DFT results

tetragonal ScW<sub>2</sub>Mo in P4/nmm, substrate: TiN(001) by DFT (r2SCAN) → ε<sub>misfit</sub> on TiN(001) (best simple lattice match) 6.0 %, misfit strain for the best symmetry-preserving match to TiN(001) 6.0 %, epitaxial strain on TiN(001) (best simple symmetry-preserving lattice match) 6.0 %, minimum matching area on TiN(001) within 2% lattice mismatch 81 Å²